Calculated properties

| compound | space group | system | theory | remark | result |
|---|---|---|---|---|---|
| TaSn4Se10 | P-3m1 | neutral Se vacancy (site 5 of 5), 45-atom cell | rVV10 | doubtful: the cells may differ in a second way, such as a distortion that only some of them made, so their differences needn't come from the stated change | density of states within about 0.4 eV of the Fermi level 0.241 states/eV per atom |
| WOBr2I2 | C2/m | Te substituting for Br, 1 in 10 | rVV10 | - | density of states within about 0.4 eV of the Fermi level 0.373 states/eV per atom |
| La4YSe5 | I4/mmm | (110)-oriented surface, t_film = 11.9 Å | r2SCAN+rVV10 | - | work function 2.50 eV |
| Zr2TiCo3Cu6 | Fmmm | - | DFT (r2SCAN) | - | bulk modulus 169 GPa |
| BaHfAs2 | P6_3/mmc | - | PET-OMat-S (machine-learned potential) | - | shear modulus (Hill average) 36.50 GPa; Young's modulus (Hill average) 91.93 GPa; elastic constant C11 97.81 GPa; elastic constant C12 38.99 GPa; elastic constant C13 46.40 GPa; elastic constant C33 117.6 GPa |
| Sc4SiAsS2 | P2/m | neutral arsenic-on-sulfur antisite (site 2 of 2), 32-atom cell, μ_i = μ_i(pure element) | DFT (r2SCAN) | - | defect formation energy 1.18 eV |
| Cu5Se2O | P2_1/m | iodine replacing selenium, substitution level 1/8 | SG4 | doubtful: it includes the strain energy of another functional's geometry | substitution energy 0.38 eV |
| K2AuBr4 | P4/mmm | - | PET-OMAD-S (machine-learned potential) | - | shear modulus (Hill average) 7.97 GPa; Young's modulus (Hill average) 19.75 GPa; elastic constant C11 28.51 GPa; elastic constant C12 8.48 GPa; elastic constant C13 4.49 GPa; elastic constant C33 22.89 GPa |
| Sc4Si2C | Fmmm | - | DFT (r2SCAN) | - | volume 18.9 Å³/atom |
| Ag2CuTiS4 | I-42m | chromium replacing titanium, substitution level 1/4 | SG4 | - | density of states within about 0.4 eV of the Fermi level 0.473 states/eV per atom |
| Zr2PdGe2 | P4/mbm | - | v2-sregTM | doubtful: the average over energy may be far from the value at the Fermi level itself, and can even change the other way | density of states within about 0.2 eV of the Fermi level 0.464 states/eV per atom |
| Pt3PdSe8 | R-3m | isolated sheet, 1-layer | rev-vdW-DF2 | - | ionization energy 5.61 eV |
| Zr2PtGa3 | P6_3/mmc | neutral missing zirconium atom, supercell size: 36 atoms | DFT (r2SCAN) | - | density of states within about 0.4 eV of the Fermi level 0.658 states/eV per atom |
| NbTi3O8 | C2/m | neutral missing titanium atom (site 2 of 2), supercell size: 36 atoms | DFT (r2SCAN) | - | density of states within about 0.4 eV of the Fermi level 0.265 states/eV per atom |
| Ti2NbCu12 | I4/m | - | PET-OMat-S (machine-learned potential) | - | volume 12.8 Å³/atom |
| WMoGe2Si2 | Amm2 | (010)-oriented surface, t_film = 9.2 Å | HISS | - | calculated band gap 0.00 eV |
| InCrO3 | R-3 | neutral In-on-Cr antisite, 40-atom cell, from the pure elements | SCAN+rVV10 | doubtful: it includes the strain energy of another functional's geometry | defect formation energy 1.88 eV |
| ZrTiSnS6 | P3m1 | - | HSE03 | - | calculated widest gap near the Fermi level 1.060 eV; calculated gap between filled and empty levels 1.060 eV |
| Sc4Zn3Si | R-3m | (10-10)-oriented surface, t_film = 5.4 Å | r2SCAN+D3(BJ) | - | density of states within about 0.2 eV of the Fermi level 0.929 states/eV per atom |
| Cs4RhO4 | C2/m | - | mBEEF | - | net moment 0.33 μB/atom |
| Zr3FeSi3 | C2/m | Ge substituting for Si (next to 3 Fe), 1 in 18 | DFT (r2SCAN) | - | substitution energy 0.60 eV |
| VHf2TaC4 | R-3m | neutral missing vanadium atom, supercell size: 32 atoms | r2SCAN+SOC | - | density of states within about 0.4 eV of the Fermi level 0.282 states/eV per atom |
| BaAu3Ge | C2/m | zinc replacing gold (4-fold site), substitution level 1/18 | hybrid DFT (HSE06) | - | substitution energy 0.34 eV |
| CuInGa4Se8 | P-42m | chlorine replacing selenium (next to 1 Cu and 2 Ga), substitution level 1/16 | DFT (r2SCAN) | - | lattice constant a 5.546 Å; lattice constant c 11.43 Å; mean distance from the doped site to its 3 nearest neighbours 2.604 Å; change in volume per atom 1.739 % |